| formula | space group | case | method | result |
|---|---|---|---|---|
| trigonal Cu2 K1 Na1 Te2 | P-3m1 | - | DFT-HSE06 | formation energy from the elements -0.71 eV per atom |
| tetragonal Hf1 N6 Ti5 | P4/mmm | S_N center (site 3 of 4), 1 in 24 | HSE03 | average DOS within approximately ±0.4 eV of the Fermi level 0.341 states/eV per atom |